Computed values

With GGA-PBEsol, we obtain for Pd$_{3}$Pt$_{4}$Fe$_{2}$ (C2/m, monoclinic) a lattice parameter along the a axis of 8.597 Å, a unit cell dimension b of 3.858 Å, a cell length c of 8.135 Å, a D$_{calc}$ of 15.71 g cm⁻³, a nearest-neighbor distance averaged over all atoms of 2.689 Å and an angle β between the conventional lattice vectors a and c of 108.3 °. With r²SCAN, we obtain for a silver-on-copper substitution in Ga$_{2}$CuSc (Cmcm, orthorhombic) (1 out of 8) a lattice parameter along the a axis of 4.131 Å, a unit cell dimension b of 9.753 Å, a cell length c of 6.393 Å, an average bond length at the dopant site (9 nearest neighbors) of 2.733 Å and a relative change in mean atomic volume of 1.502 %.